hydroxylated α-cristobalite SiO$_2$(101) (single silanols, 4.9 OH/nm²), reaction O-AlMe2* + MeOH → O-AlMe(OMe)* + CH4 (co-reactant's ligand exchange; following O-H* + AlMe3 → O-AlMe2* + CH4; the grafted Al is bonded to one O and one OH of the surface), A$_{cell}$ = 1.63 nm² / RPBE//r2SCAN+rVV10 (remark: not checked against measurements) / E(pre-reaction complex) − E(surface) − E(gas-phase reactant) -0.42 eV / ΔE$_{rxn}$ (separated reactants → separated products) -1.18 eV / energy of the separated products relative to the separated reactants for the best site identified -1.71 eV / relative energy of the adsorbed product state before desorption (separated reactants = 0) -1.03 eV / desorption energy E$_{des}$ of the gaseous product -0.15 eV